| compound | symmetry | system | method | remark | result |
|---|---|---|---|---|---|
| BaSrZr2As4O16 | C2/m | +3.6% shear strain between [010] and [001] | PBEsol | doubtful: the differences between the cells may be largely numerical noise or rounding | hole mass (harmonic mean over directions) 3.948 m_e |
| SrS3 | Aea2 | -1.2% biaxial strain in the (001) plane | PBEsol | - | hole mass (harmonic mean over directions) 0.660 m_e; energy relative to the unstrained cell 1.221 meV/atom; mean in-plane stress, positive in tension -0.689 GPa |
| Pb2HfZrO6 | P4/mmm | - | r2SCAN | doubtful | hole mass (harmonic mean over directions) 1.638 m_e |
| C2H6N10O2 | P-1 | - | TASK | doubtful | hole mass (harmonic mean over directions) 5.451 m_e |
| LaNiNb2O7F | P4/mmm | - | r2SCAN | - | hole mass (harmonic mean over directions) 1.258 m_e; largest spin moment on one atom 1.760 μB |
| SnO | Pmn21 | - | TASK | - | hole mass (harmonic mean over directions) 0.736 m_e |
| BaBi2HfO6 | R3 | +0.75% shear strain between [0001] and [1-100] | HSE06 | doubtful | hole mass (harmonic mean over directions) 1.949 m_e |
| BaGa2Al2O7 | R32 | - | LAK | doubtful | hole mass (harmonic mean over directions) 5.823 m_e |
| Sn3SbO4F3 | R3 | - | PBEsol | - | hole mass (harmonic mean over directions) 2.218 m_e |
| hexagonal Ga2S3 | - | - | r2SCAN | - | hole mass (harmonic mean over directions) 0.990 m_e |
| Ba2LaTaO6 | C2/m | -0.5% uniaxial strain along [100] | r2SCAN | doubtful | hole mass (harmonic mean over directions) 1.619 m_e |
| Cs2Sb2TeSe3 | P1 | - | LDA | doubtful | hole mass (harmonic mean over directions) 2.367 m_e |